Relaxed structures from a DFT study of a regular Si-O bond near the interface of amorphous SiO2 on β-Ga2O3(-201)

They can include metastable forms and reference structures, such as a clean host or a free molecule. Learned potentials proposed many of the starting structures, and made any amorphous part.

A reaction's end (Ga60H2O156Si33), relaxed in HSE06:
251
Lattice="10.5862 0 0 0.3246 10.5813 0 0 0 27.0751" pbc="T T T"
Ga 4.1 6.847 0.31
Ga 7.993 0.606 0.37
Ga 10.255 2.911 0.665
Ga 1.751 4.777 0.698
O 9.772 1.131 0.846
O 3.503 5.18 0.839
O 5.816 7.19 0.92
O 8.041 9.413 0.903
O 1.421 3.041 1.116
O 8.97 6.56 1.064
O 2.068 0.336 1.218
Ga 6.373 8.853 1.336
O 10.762 8.902 1.273
O 6.934 1.652 1.407
O 3.032 8.011 1.388
O 4.11 2.391 1.488
O 6.285 4.488 1.474
O 5.131 10.121 1.538
O 9.059 3.881 1.587
O 0.823 5.996 1.691
Ga 4.548 4.1 2.219
Ga 0.142 0.091 2.282
Ga 5.312 1.226 2.34
Ga 7.43 3.244 2.303
Ga 6.57 6.116 2.342
Ga 9.028 8.472 2.277
Ga 2.468 2.107 2.409
Ga 1.479 7.558 2.432
Ga 3.517 9.621 2.424
Ga 9.681 5.481 2.55
O 7.193 8.019 2.981
O 0.775 1.541 3.305
O 1.7 9.323 3.333
O 9.516 10.068 3.26
O 2.965 3.696 3.393
O 5.063 5.692 3.388
O 10.028 7.299 3.423
O 3.469 0.755 3.465
O 5.774 2.881 3.461
O 7.943 5.34 3.459
O 6.358 0.111 3.639
O 8.524 2.285 3.653
O 10.711 4.389 3.733
O 4.53 8.547 3.68
O 2.312 6.542 3.79
Ga 8.025 0.614 4.171
Ga 10.216 2.694 4.2
Ga 1.834 4.828 4.239
Ga 4.034 6.883 4.267
Ga 6.184 9.059 4.261
Ga 1.533 9.421 5.229
Ga 3.402 0.936 5.31
Ga 5.585 3.079 5.269
Ga 7.763 5.228 5.3
Ga 9.925 7.323 5.29
O 3.206 9.838 5.845
O 5.085 1.406 5.873
O 7.273 3.554 5.861
O 9.453 5.651 5.888
O 1.018 7.771 5.851
O 0.045 0.036 6.014
O 7.883 0.716 6.046
O 6.57 6.414 6.029
O 8.716 8.51 5.998
O 2.249 2.14 6.087
O 10.084 2.81 6.069
O 4.43 4.251 6.087
O 1.671 4.913 6.099
O 3.838 7.026 6.107
O 6.007 9.163 6.082
Ga 9.377 10.041 7.031
Ga 6.082 0.361 7.124
Ga 0.684 1.561 7.08
Ga 8.287 2.46 7.071
Ga 2.882 3.669 7.117
Ga 10.495 4.545 7.105
Ga 5.04 5.79 7.099
Ga 2.07 6.666 7.083
Ga 7.186 7.925 7.1
Ga 4.22 8.8 7.118
O 9.48 1.222 8.082
O 3.258 5.414 8.119
O 0.521 6.086 8.117
O 5.429 7.55 8.091
O 2.665 8.204 8.101
O 7.597 9.68 8.075
O 4.837 10.358 8.106
O 6.759 1.882 8.16
O 1.084 3.315 8.153
O 8.933 3.954 8.156
O 10.395 8.954 8.245
O 1.685 0.489 8.318
O 6.085 4.724 8.321
O 8.234 6.817 8.289
O 3.907 2.614 8.376
Ga 9.924 7.281 8.82
Ga 7.763 5.151 8.904
Ga 1.496 9.393 8.851
Ga 3.361 0.946 8.961
Ga 5.584 3.068 8.961
Ga 9.326 1.334 9.923
Ga 7.41 9.81 9.943
Ga 0.929 3.419 10.028
Ga 3.107 5.517 9.971
Ga 5.249 7.661 9.952
O 6.97 8.084 10.393
O 9.131 10.244 10.396
O 4.796 5.963 10.47
O 0.389 1.767 10.573
O 2.609 3.869 10.599
O 9.804 7.304 10.673
O 4.166 8.903 10.68
O 1.297 9.416 10.684
O 5.96 0.353 10.812
O 3.129 1.131 10.774
O 5.608 3.238 10.817
O 7.645 5.202 10.777
O 2.013 6.761 10.771
O 10.329 4.57 10.912
O 8.292 2.28 11.255
Ga 7.949 7.034 11.601
Ga 10.198 9.166 11.595
Ga 0.466 6.176 11.673
Ga 2.68 8.36 11.738
Ga 5.711 4.918 11.806
Ga 1.465 0.682 11.882
Ga 4.639 10.445 11.942
Ga 6.4 1.83 11.956
Ga 3.519 2.788 11.999
Ga 8.745 4.133 11.973
O 8.614 8.65 12.441
O 10.358 0.158 12.634
O 6.338 6.473 12.624
O 2.915 9.994 12.673
O 4.74 1.582 12.763
O 4.164 4.41 12.823
O 0.655 7.871 12.821
Ga 9.101 1.399 12.916
O 1.909 2.282 12.903
O 8.944 5.958 12.94
O 1.392 5.124 12.967
O 3.62 7.279 13.026
O 6.958 3.703 13.164
O 5.663 9.368 13.166
O 7.457 0.744 13.333
O 9.662 3.094 13.322
Ga 7.438 9.516 13.507
Ga 3.048 5.671 13.564
Ga 0.822 3.511 13.696
Ga 5.356 7.635 13.726
Si 8.373 6.593 14.402
Si 0.506 7.882 14.449
O 7.342 7.862 14.5
Si 6.968 3.89 14.816
O 1.563 6.775 14.974
O 9.713 7.272 15.037
O 0.868 9.351 14.997
O 7.777 5.272 15.154
O 0.754 4.115 15.417
O 4.847 7.28 15.438
O 7.635 2.577 15.512
O 5.483 4.015 15.487
O 9.298 0.476 15.586
O 3.116 5.184 15.644
Si 1.46 5.447 15.917
Si 0.496 10.477 16.097
O 1.216 1.131 16.3
Si 8.128 1.313 16.38
O 3.251 2.837 16.441
Si 4.176 4.15 16.404
H 2.194 8.095 16.722
Si 4.947 8.091 16.783
O 4.061 9.475 16.829
O 6.908 0.378 16.899
O 6.481 8.506 17.162
Si 2.159 2.019 17.305
O 0.853 5.86 17.328
H 2.314 7.681 17.315
O 0.432 9.666 17.476
O 8.926 1.781 17.692
O 4.492 4.662 17.913
O 4.35 7.242 18.05
Si 6.818 9.827 18.019
O 3.105 1.112 18.225
O 8.088 4.167 18.214
O 1.312 2.942 18.336
Si 3.888 10.167 18.291
Si 10.769 6.274 18.743
Si 4.899 5.958 18.834
O 9.155 6.442 18.756
Si 8.458 2.747 18.875
O 6.498 6.145 18.878
Si 1.024 9.24 18.918
O 5.433 10.16 18.854
O 8.062 9.571 19.031
Si 7.919 5.476 19.149
O 2.615 9.499 19.083
O 0.801 7.671 19.214
O 7.106 2.187 19.578
Si 0.641 3.463 19.725
O 0.585 5.078 19.734
O 9.732 2.859 19.855
O 10.616 10.082 19.898
O 4.301 5.907 20.336
Si 9.055 9.809 20.294
O 7.934 4.971 20.682
O 8.153 0.463 21.138
Si 6.976 1.549 21.074
O 1.414 3.073 21.062
O 5.531 0.867 21.313
O 9.121 8.556 21.32
O 3.345 10.269 21.73
Si 4.405 5.594 21.94
Si 7.313 4.349 22.045
O 3.559 2.29 22.141
O 7.336 2.733 22.104
Si 4.159 0.812 22.169
O 5.751 4.731 22.159
Si 2.36 3.333 22.336
O 3.054 4.789 22.349
O 0.904 8.781 22.551
Si 9.844 8.647 22.774
Si 2.181 9.776 22.816
O 4.525 6.877 22.921
O 8.267 4.909 23.208
O 1.207 0.589 23.273
O 9.299 9.991 23.511
O 9.336 7.333 23.573
O 4.543 0.532 23.712
O 1.501 3.087 23.713
O 3.069 9.196 24.028
Si 8.276 6.227 24.143
O 6.743 6.661 24.246
Si 0.945 1.713 24.378
Si 5.231 7.191 24.379
O 5.535 8.775 24.636
Si 4.407 9.898 24.65
O 9.954 1.596 24.726
Si 9.014 0.25 24.889
O 7.698 0.745 25.648
O 8.71 5.822 25.625
O 4.3 6.692 25.584
O 1.692 1.411 25.796
O 9.927 9.715 25.927
O 4.087 10.454 26.136
O 0.228 7.24 26.315
O 1.801 9.372 26.331
Si 2.263 0.161 26.667
O 10.7 4.646 26.722
Si 0.369 8.787 26.701
Si 9.786 6.054 26.783

A reaction's end (Ga60H2O156Si33), relaxed in HSE06:
251
Lattice="10.5862 0 0 0.3246 10.5813 0 0 0 27.0751" pbc="T T T"
Ga 4.104 6.857 0.297
Ga 7.993 0.603 0.379
Ga 10.257 2.913 0.66
Ga 1.752 4.786 0.68
O 9.774 1.132 0.842
O 3.507 5.186 0.817
O 5.822 7.19 0.912
O 8.049 9.411 0.911
O 1.427 3.047 1.097
O 8.973 6.567 1.076
O 2.062 0.349 1.207
Ga 6.38 8.851 1.335
O 10.768 8.901 1.273
O 6.941 1.656 1.409
O 3.039 8.016 1.383
O 4.119 2.395 1.48
O 6.295 4.49 1.469
O 5.138 10.123 1.527
O 9.067 3.883 1.588
O 0.832 5.996 1.687
Ga 4.556 4.105 2.208
Ga 0.152 0.092 2.277
Ga 5.318 1.227 2.336
Ga 7.439 3.246 2.306
Ga 6.582 6.117 2.337
Ga 9.038 8.466 2.28
Ga 2.474 2.111 2.395
Ga 1.489 7.558 2.429
Ga 3.528 9.622 2.415
Ga 9.694 5.479 2.551
O 7.202 8.011 2.98
O 0.788 1.543 3.294
O 1.716 9.323 3.331
O 9.531 10.064 3.258
O 2.974 3.699 3.379
O 5.071 5.693 3.378
O 10.047 7.296 3.426
O 3.483 0.756 3.455
O 5.786 2.881 3.457
O 7.955 5.334 3.458
O 6.373 0.107 3.632
O 8.539 2.281 3.65
O 0.139 4.386 3.732
O 4.543 8.548 3.674
O 2.325 6.542 3.787
Ga 8.04 0.609 4.166
Ga 10.231 2.69 4.197
Ga 1.849 4.827 4.235
Ga 4.047 6.885 4.262
Ga 6.198 9.057 4.257
Ga 1.564 9.412 5.229
Ga 3.429 0.929 5.302
Ga 5.614 3.069 5.267
Ga 7.792 5.218 5.299
Ga 9.958 7.311 5.293
O 3.239 9.831 5.842
O 5.114 1.394 5.865
O 7.304 3.542 5.856
O 9.483 5.64 5.89
O 1.051 7.762 5.854
O 0.08 0.025 6.017
O 7.92 0.7 6.041
O 6.605 6.408 6.029
O 8.753 8.498 6.003
O 2.279 2.129 6.087
O 10.113 2.796 6.067
O 4.459 4.243 6.081
O 1.698 4.905 6.097
O 3.869 7.022 6.105
O 6.041 9.157 6.079
Ga 9.417 10.027 7.033
Ga 6.116 0.345 7.114
Ga 0.719 1.548 7.083
Ga 8.327 2.443 7.063
Ga 2.913 3.662 7.112
Ga 10.528 4.535 7.105
Ga 5.071 5.784 7.093
Ga 2.103 6.66 7.088
Ga 7.225 7.915 7.099
Ga 4.251 8.795 7.12
O 9.519 1.206 8.089
O 6.798 1.861 8.134
O 8.97 3.94 8.149
O 3.292 5.405 8.113
O 0.557 6.074 8.122
O 5.468 7.548 8.086
O 2.702 8.194 8.109
O 7.639 9.667 8.072
O 4.872 10.349 8.109
O 1.114 3.301 8.151
O 1.72 0.473 8.325
O 6.126 4.714 8.299
O 8.278 6.812 8.297
O 10.437 8.943 8.255
O 3.943 2.605 8.367
Ga 9.969 7.271 8.836
Ga 5.632 3.05 8.925
Ga 7.801 5.138 8.889
Ga 1.536 9.38 8.875
Ga 3.394 0.942 8.958
Ga 9.391 1.303 9.935
Ga 5.293 7.658 9.946
Ga 7.469 9.794 9.937
Ga 0.965 3.409 10.029
Ga 3.155 5.499 9.97
O 4.853 5.95 10.435
O 7.018 8.073 10.397
O 9.186 10.216 10.411
O 0.451 1.748 10.582
O 2.647 3.851 10.584
O 9.867 7.296 10.695
O 4.21 8.875 10.717
O 1.342 9.388 10.709
O 6.013 0.328 10.804
O 3.171 1.121 10.777
O 5.717 3.204 10.767
O 7.701 5.186 10.762
O 2.077 6.734 10.801
O 10.386 4.569 10.922
O 8.369 2.26 11.263
Ga 8.016 7.016 11.58
Ga 10.255 9.15 11.629
Ga 5.797 4.887 11.731
Ga 0.529 6.161 11.711
Ga 2.715 8.338 11.788
Ga 1.51 0.689 11.928
Ga 6.462 1.813 11.933
Ga 4.687 10.434 11.93
Ga 3.558 2.752 11.979
Ga 8.812 4.117 11.979
O 8.669 8.62 12.466
O 6.388 6.443 12.595
O 10.403 0.153 12.653
O 4.801 1.565 12.741
O 4.251 4.361 12.698
O 2.97 9.993 12.689
Ga 9.156 1.409 12.939
O 1.957 2.303 12.936
O 8.994 5.942 12.926
O 0.784 7.831 12.876
O 1.433 5.14 13.039
O 7.052 3.678 13.135
O 3.672 7.242 13.076
O 5.709 9.37 13.178
O 7.512 0.727 13.321
O 9.751 3.095 13.337
Ga 3.142 5.565 13.518
Ga 7.491 9.508 13.51
Ga 5.423 7.627 13.659
Ga 0.89 3.536 13.806
Si 8.411 6.594 14.376
O 7.314 7.825 14.497
Si 0.605 7.866 14.517
Si 7.092 3.837 14.79
O 9.718 7.361 14.948
O 0.941 9.38 14.965
O 7.817 5.268 15.127
O 3.658 5.302 15.317
O 1.575 6.814 15.278
O 7.856 2.555 15.425
O 0.851 4.175 15.511
H 4.218 6.45 15.49
O 4.814 7.361 15.484
O 9.311 0.416 15.642
O 5.67 3.764 15.558
Si 0.559 10.499 16.053
O 1.196 1.229 16.182
O 3.206 2.962 16.337
Si 4.289 4.15 16.287
Si 1.183 5.549 16.277
Si 8.174 1.318 16.393
O 6.898 0.427 16.878
Si 4.834 8.155 16.893
O 3.877 9.462 16.872
Si 2.107 2.144 17.197
O 10.505 6.042 17.18
O 6.365 8.583 17.18
H 2.233 5.399 17.279
O 0.56 9.721 17.444
O 8.875 1.858 17.728
O 4.552 4.668 17.821
Si 6.753 9.917 18.011
O 3.027 1.201 18.12
O 4.211 7.215 18.054
O 1.236 2.997 18.268
O 8.046 4.293 18.302
Si 3.785 10.266 18.294
Si 10.492 6.392 18.748
Si 4.803 5.925 18.831
O 5.35 10.277 18.799
Si 8.405 2.837 18.904
O 6.377 6.225 18.944
Si 1 9.28 18.92
O 7.972 9.623 19.033
O 0.766 7.702 19.109
O 8.948 6.623 19.166
O 2.577 9.587 19.16
Si 7.77 5.543 19.302
O 7.064 2.251 19.615
O 0.531 5.162 19.581
Si 0.59 3.555 19.653
O 9.692 2.942 19.865
O 10.535 10.099 19.856
O 4.216 5.805 20.339
Si 8.987 9.832 20.29
O 7.718 4.932 20.783
O 1.378 3.194 20.992
O 8.09 0.484 21.142
Si 6.908 1.564 21.087
O 5.453 0.883 21.284
O 9.068 8.585 21.316
O 3.288 10.287 21.725
Si 4.316 5.584 21.967
Si 4.085 0.849 22.15
O 3.466 2.319 22.098
O 7.227 2.693 22.188
Si 7.174 4.306 22.162
Si 2.274 3.37 22.311
O 5.612 4.68 22.296
O 2.951 4.83 22.406
O 0.861 8.778 22.533
Si 9.8 8.64 22.764
Si 2.128 9.784 22.806
O 4.481 6.91 22.889
O 1.129 0.588 23.252
O 8.174 4.866 23.287
O 9.305 7.302 23.535
O 9.252 9.97 23.521
O 4.47 0.591 23.696
O 1.403 3.086 23.672
O 3.022 9.226 24.023
Si 8.232 6.231 24.152
O 6.712 6.709 24.224
Si 5.196 7.234 24.345
Si 0.881 1.712 24.36
O 5.498 8.822 24.575
Si 4.365 9.938 24.626
O 9.896 1.591 24.727
Si 8.973 0.235 24.894
O 8.672 5.866 25.643
O 4.283 6.74 25.565
O 7.658 0.717 25.662
O 1.651 1.414 25.769
O 9.914 9.714 25.929
O 4.065 10.48 26.12
O 10.807 7.243 26.311
O 1.791 9.379 26.331
Si 2.24 0.177 26.654
O 10.685 4.656 26.713
Si 0.362 8.79 26.701
Si 9.774 6.064 26.783
